Calculated properties

alpha-quartz silica (P3221), complex of Si-site Zr and O-site N, in its lowest form at each charge by DFT (r2SCAN) (remark: depends on the cell's size; not checked against measurements) => pressure coefficient of ε(+2/+1) − EV 43 meV/GPa, linear pressure coefficient of E_CBM − ε(+2/+1) 50 meV/GPa
rhombohedral perovskite lanthanum aluminate, Al-site Cr, in its lowest form at each charge by DD-r2SCAN (remark: rough, as the host's stress is far from linear; not checked against measurements) => pressure coefficient of ε(+2/+1) − EV 3 meV/GPa, linear pressure coefficient of E_CBM − ε(+2/+1) -12 meV/GPa